Simulation summary

According to RPA@r2SCAN, B2AsP [P-4m2] has a ΔH_mix relative to BP (F-43m) and BAs (F-43m) of 19.44 meV per atom.